First-principles data

Crystal	Symmetry	Case	Method	Remark	Highest Γ-point phonon frequency [cm⁻¹]
tetragonal BaHfN₂	I4̄2d, #122	-	DFT-PBEsol	without LO-TO splitting	812
hexagonal ZrPt₃Si₂	P6/mmm, #191	fixed ZrCo₃Si₂ cell	PET-OMat-S (machine-learned potential)	without LO-TO splitting	659
trigonal ZrSnSSe₃	P3m1, #156	-	rVV10	without LO-TO splitting	285
cubic LiAgS	F4̄3m, #216	-	DFT-r2SCAN	without LO-TO splitting	247
monoclinic Ba₂TcH₇	Cm, #8	-	PET-OMat-S+D3(BJ) (machine-learned potential)	without LO-TO splitting	1922
hexagonal YTlSSe	P6̄m2, #187	under uniaxial strain of -3.6% in the [0001] direction, other dimensions fixed	PET-MAD-S 1.6 (machine-learned potential)	without LO-TO splitting	281
trigonal Eu₃Bi₂	P3̄m1, #164	-	SevenNet-0 (machine-learned potential)	without LO-TO splitting	81
tetragonal MgZn₂O₃	I4̄m2, #119	-	DFT-PBEsol	without LO-TO splitting	579
monoclinic Li₂HgGeS₂Se₂	C2, #5	-	PET-OMat-S+D3(BJ) (machine-learned potential)	without LO-TO splitting	422
tetragonal Ga₂SbS₄	I4/m, #87	+2.4% (001) biaxial strain	MACE-MPA-0 (machine-learned potential)	without LO-TO splitting	364
LaGaF6	R-3	on the lattice of LaRhF6	DFT-PBEsol	without LO-TO splitting	596
V4C3	C2/m	-	DFT-HSE06	without LO-TO splitting	746
tetragonal LiIn₄F₅	I4/m, #87	-	DFT-PBEsol	without LO-TO splitting	359
tetragonal FrCs₂TaO₄	I4̄2m, #121	-	DFT-r2SCAN	without LO-TO splitting	830
orthorhombic ZrPd	Cmcm, #63	-	DFT-PBEsol	without LO-TO splitting	187
TaB	Cmcm	+1.6% biaxial strain in the (001) plane	DFT-PBEsol	without LO-TO splitting	643
tetragonal MgLi₂SnTe₄	I4̄, #82	under an applied pressure of 1 GPa	PET-OMAD-S (machine-learned potential)	without LO-TO splitting	355
orthorhombic BeZn₂Te₃	Imm2, #44	-	DFT-PBEsol	without LO-TO splitting	452
TaTiGe	P-62m	-	MACE-MPA-0 (machine-learned potential)	without LO-TO splitting	313
monoclinic BaSeO₃	P2₁/m, #11	-	DFT-PBEsol	without LO-TO splitting	781
trigonal AlSiP	P3m1, #156	-	DFT-r2SCAN	without LO-TO splitting	500
orthorhombic SiH₃Br	Cmc2₁, #36	under an applied pressure of 3 GPa	rVV10	without LO-TO splitting	2281
Mg2YSi2	P4/mmm	+0.8% biaxial strain in the (001) plane	PET-OMAD-S (machine-learned potential)	without LO-TO splitting	479
orthorhombic YAlO₃	Imma, #74	-	r²SCAN+D3(BJ)-ATM	without LO-TO splitting	785